First-principles data

r2SCAN+rVV10 gives a rearranged form of bare C54-TiSi2(001), after adsorbing 5.1 F per nm² (1.57 nm² cell) (remark: a rebuilt layer, which a real surface needn't reach) a Bader charge state (average net charge) of newly added F attached to 1 Ti of -0.65 e and a d(F-Ti), mean for added F bonded to 1 Ti of 1.778 Å.

r2SCAN+rVV10 predicts that (2×1) Ge(100) with H on every dimer atom, one each, after 4.7 nm⁻² of the H is displaced by F (1.28 nm² supercell) has a Bader charge state (average net charge) of newly added F attached to 1 Ge of -0.70 e and a d(F-Ge), mean for added F bonded to 1 Ge of 1.741 Å.

r2SCAN+rVV10 gives a hydroxylated bixbyite Y2O3(111) slab with 3.1 OH_br per nm² plus 3.1 adsorbed HCl per nm² (1.94 nm² supercell) (remark: a rebuilt layer, which a real surface needn't reach) a Bader charge state (average net charge) of newly added H attached to 1 O of 0.57 e and a d(H-O), mean for added H bonded to 1 O of 0.965 Å.

r2SCAN+rVV10 predicts that Ru(0001), with a quarter layer of O in hcp hollows (2×2), after adsorbing 15.9 Cl per nm² (1.01 nm² cell) (remark: a rebuilt layer, which a real surface needn't reach) has a Bader charge state (average net charge) of newly added Cl attached to 1 Ru of -0.38 e and a d(Cl-Ru), mean for added Cl bonded to 1 Ru of 2.250 Å.

r2SCAN+rVV10 gives originally bare GaN(10-10) in which 6.1 N per nm² were replaced by 3 F apiece (0.99 nm² supercell) (remark: a rebuilt layer, which a real surface needn't reach) a Bader charge state (average net charge) of newly added F attached to 2 Ga of -0.75 e and a d(F-Ga), mean for added F bonded to 2 Ga of 1.943 Å.

r2SCAN+rVV10 gives AlN(10-10):OH,H (one OH per top Al, one H per top N) + 8.6 HCl nm⁻² (0.93 nm² supercell) (remark: a rebuilt layer, which a real surface needn't reach; the starting surface has a lower form) a Bader charge state (average net charge) of newly added Cl attached to 1 Al of -0.83 e and a d(Cl-Al), mean for added Cl bonded to 1 Al of 2.276 Å.

r2SCAN+rVV10 gives Cl-substituted TiO2-terminated tetragonal SrTiO3(001), initially bare, with 0.8 O per nm² each swapped for 2 Cl (1.21 nm² supercell) a Bader charge state (average net charge) of newly added Cl attached to 2 Ti of -0.71 e and a d(Cl-Ti), mean for added Cl bonded to 2 Ti of 2.519 Å.